Simulation summary

a-InGaZnO (In:Ga:Zn = 2:1:3), O atom (bonded to 2 Ga and 1 Zn; 3.91 Å from the defect) at interstitial H (charge -1; as H on metal; nearest metals Zn at 1.6 Å, Zn at 1.7 Å, Zn at 2.8 Å, Zn at 2.8 Å and Ga at 3.0 Å)
functional: HSE06 on r2SCAN geometries
remark: such values missed their lab check; a learned potential made the glass; usually not the lowest form at this charge; the sign means little, as η is near 1
¹⁷O NMR quadrupolar coupling parameter C_Q: -4.75 MHz

a-InGaZnO (In:Ga:Zn = 3:2:1), O atom (neighbours Ga at 1.85 Å (which has 4 O), Zn at 1.86 Å (4 O), In at 2.06 Å (5 O); 2.32 Å from the defect) at an O vacancy (charge +2; the missing O was bonded to 1 In, 2 Ga and 1 Zn; nearest metals In at 2.3 Å, Zn at 2.4 Å, Ga at 2.6 Å, Ga at 2.7 Å and Ga at 3.1 Å)
functional: LAK on r2SCAN geometries
remark: such values missed their lab check; a learned potential made the glass
¹⁷O NMR quadrupolar coupling parameter C_Q: 4.63 MHz
EFG tensor asymmetry: 0.32

amorphous gallium zinc oxide with an atomic Ga:Zn ratio of 5:1, O atom (bonded to 3 Ga at 1.84 to 1.96 Å), pristine structure from quench run 8
functional: r2SCAN
remark: such values missed their lab check; a learned potential made the glass
¹⁷O NMR quadrupolar coupling parameter C_Q: 4.85 MHz
EFG tensor asymmetry: 0.45

a-InGaZnO (In:Ga:Zn = 2:3:1), O atom (bonded to 1 In and 2 Zn at 1.86 to 2.06 Å), pristine structure from quench run 3
functional: HSE06 on r2SCAN geometries
remark: such values missed their lab check; a learned potential made the glass
¹⁷O NMR quadrupolar coupling parameter C_Q: 4.85 MHz